compound, case, method, remark, initial-state oxygen 1s core-electron binding energy minus its mean value in the film without defects [eV], initial-state O 1s core-level shift (CLS) from the same atom's binding energy in the pristine structure [eV]
"InGaZnO4 (amorphous, quench rate = 3 K/ps)", "O atom (bonded to 1 In and 3 Zn; 3.18 Å from the defect) at interstitial H (charge +1; as a hydroxyl; nearest metals Zn at 2.3 Å, In at 2.7 Å, In at 2.7 Å, In at 2.8 Å and Zn at 3.0 Å)", r²SCAN, "not checked against measurements; a learned potential made the glass; without the cell's charged background, about 0.2 eV higher per unit of positive charge; with the core hole its sign may differ", 0.00, 0.11